First-principles data

At the GGA-PBEsol level, TiMnFe4 (F-43m) shows a mean current spin polarization ⟨P⟩ (e-ph scattering only) of -13 %, a maximum current spin polarization in any direction (electron–phonon scattering only) of 13 %, a magnitude of the mean phonon-limited current spin polarization of 13 % and a ρ_ph(300 K) along the most conductive axis of 22.34 μΩ cm.